Calculated properties

W-site-doped 2H-WSe2 (P63/mmc) with an atomic ratio Os/(W + Os) of 4.17% (6.7×10²⁰ cm⁻³), bulk van der Waals crystal, ordered neutral dopants, lattice fixed at undoped-host r2SCAN+rVV10 values, mm2 (C2v) site, without spin-orbit coupling
functional: LAK on r²SCAN+rVV10 geometries
remark: not checked against measurements
mean energy of the Os d level in the conduction band (above the valence band edge): 1.67 eV
bottom of the Os d level in the conduction band (above the valence band edge): 1.32 eV
top of the Os d level in the conduction band (above the valence band edge): 2.32 eV
filling of the Os d level in the conduction band: 0.0 %
share on Os of the Os d level in the conduction band: 31 %